DFT results

compound & method & remark & result \\
\hline
gas-phase reaction Si2H6 + NH3 → SiH3(NH2) + SiH4 & ωB97M-V//PBE0-D3(BJ) & not checked against measurements; the barrier from the reactants' complex may be much higher & activation enthalpy at 298 K (one step, from separated reactants) 156.2 kJ/mol; Gibbs energy of activation at 298 K and 1 bar (one step, from separated reactants) 194 kJ/mol; Gibbs energy of activation at 500 K and 1 bar (one step, from separated reactants) 220 kJ/mol; Gibbs energy of activation at 700 K and 1 bar (one step, from separated reactants) 247 kJ/mol \\
gas-phase reaction GeMe3(NHiPr) → GeHMe3 + HN=CMe2 & ωB97M(2)//PBE0-D3(BJ) & not checked against measurements & activation enthalpy at 298 K (one step) 297.0 kJ/mol \\